Compound & Space group & Case & Theory & Remark & Result \\
\hline
SiClF(ads) → SiCl(ads) + F(ads) on hexagonal MoSi$_2$(10$\bar{1}$1) (Si termination) & - & - & harmonic transition-state theory on r²SCAN+rVV10//rev-vdW-DF2 & the same calculation in rev-vdW-DF2 missed its lab check on barriers & log10 of the forward rate constant in s⁻¹ (200 °C) 8.3; log10 of the forward rate constant in s⁻¹ (300 °C) 9.0; log10 of the forward rate constant in s⁻¹ (400 °C) 9.5; log10 of the backward rate constant in s⁻¹ (300 °C, per site at unit coverages) 8.3 \\
the aqueous cleavage of the Zr-O bond of Zr(OH)3-OZr(OH)3 (a cluster model of ZrO2) by H2O2 (keeping its O-O bond) & - & 3 further explicit waters, etchant at 1 mol/L, a path on which the metal first binds the new group & PBE0-D3(BJ)/SMD//B3LYP-D4 & this method missed its lab check; includes the metal's uptake of water; the metal may hold too few waters; forms with a further bridge, which can be much lower, were left out & Gibbs energy of the third intermediate relative to the separated reactants (with the bond whole and a new group other than water on the metal, 25 °C) -78.6 kJ/mol; Gibbs energy of the fourth transition state relative to the separated reactants (Zr-O breaks, 25 °C) -17.7 kJ/mol; Gibbs energy of the product complex relative to the separated reactants (25 °C) -52.5 kJ/mol \\
adsorbate-free Cu$_2$O(111) & - & ordered monolayer of the phosphonic acid C12H24F3O3P (R-PO(OH)2 → RPO3H* + H*, R = 12,12,12-trifluorododecyl, H* on a surface anion), 3.23 molecules per nm², 1 per cell & r²SCAN+rVV10 on rev-vdW-DF2 geometries & not checked against measurements; a non-stoichiometric surface may be more stable; includes a rearrangement of the surface & reaction energy per molecule (from the uncoated surface and the gas, negative if favourable) -3.28 eV \\
Al$_{0.75}$Sc$_{0.25}$N (wurtzite), Ca content 2.08% and Zr content 2.08% of cation sites & - & stress-free, one quasi-random Al34Sc12ZrCaN48 cell, uniform polarization reversal through the layered hexagonal structure & r2SCAN & not checked against measurements & switching barrier 127.1 meV per formula unit; energy of the reversed state relative to the start, with the dopants left in place 9.9 meV per formula unit; spontaneous polarization (half the charge switched along c) 114.6 μC/cm² \\
amorphous HfO2 with 6.7 OH per nm² & - & reaction O-H* + Hf(MeCp)2Me2 → O-Hf(MeCp)Me2* + MeCpH (Hf(MeCp)2Me2 = dimethylbis(methylcyclopentadienyl)hafnium) at a full inhibitor layer of aniline (bound by aniline + OH* → C6H6N* + H2O; 4.2 per nm²), 1.19 nm² cell, gas at 10 Pa & transition-state theory on rev-vdW-DF2//r²SCAN+rVV10 & not checked against measurements; crowded by its periodic images; from a constrained structure, not a true saddle; one patch of a glass that a learned potential made; the final products' energy is unknown; with estimated vibrations & log10 of the net rate per site in s⁻¹, ignoring competing reactions (150 °C) -74.1; log10 of the net rate per site in s⁻¹, ignoring competing reactions (250 °C) -60.5; log10 of the net rate per site in s⁻¹, ignoring competing reactions (350 °C) -51.2 \\
a single Mo adatom on W(110) with Pd in a quarter of its top layer & - & - & r²SCAN+rVV10 & the added element's arrangement is assumed & distance to the nearest W atom (at its lowest site) 2.40 Å; height above the clean surface's outermost atom (at its lowest site) 1.74 Å; Bader charge (at its lowest site) 0.01 e; magnitude of its Hirshfeld spin moment (at its lowest site) 0.00 μB \\
gaseous GaHEt & - & name: ethylhydridogallium & ωB97X-D3(BJ) & - & zero-point energy 1.903 eV \\
AuInY & No. 189 & r2SCAN structure & HSE06 & - & mean Fermi velocity 6.91 ×10⁵ m/s \\
the gas-phase reaction WCl5I → WCl5 + I & - & - & a collision-limit estimate on ωB97M(2)//PBE0-D3(BJ) & not checked against measurements; spin-orbit coupling is treated only roughly & log10 of an upper bound on the high-pressure rate constant in s⁻¹ (200 °C) 9.1; log10 of an upper bound on the high-pressure rate constant in s⁻¹ (300 °C) 10.4; log10 of an upper bound on the high-pressure rate constant in s⁻¹ (400 °C) 11.4 \\
L12 NbZn$_3$ & - & - & r²SCAN+SOC + Boltzmann transport & the same calculation in r2SCAN missed its lab check & phonon-limited resistivity at 295 K 11.6 μΩ cm; phonon-limited resistivity at 373 K 15.0 μΩ cm; phonon-limited resistivity at 673 K 27.7 μΩ cm \\
clean Mo(110) & - & ordered monolayer of the phosphonic acid C8H19O3P (R-PO(OH)2 → RPO3H* + ½ H2, R = octyl), 3.58 molecules per nm², 1 per cell & rev-vdW-DF2 & not checked against measurements & reaction energy per molecule (from the uncoated surface and the gas, negative if favourable) -3.27 eV; reaction energy per area (from the uncoated surface and the gas, negative if favourable) -11.7 eV/nm²; work function of the uncoated surface 4.86 eV \\
the gas-phase reaction TiBr4 → TiBr3 + Br & - & - & CCSD(T)//PBE0-D3(BJ) & - & bond dissociation enthalpy at 298 K 316.0 kJ/mol \\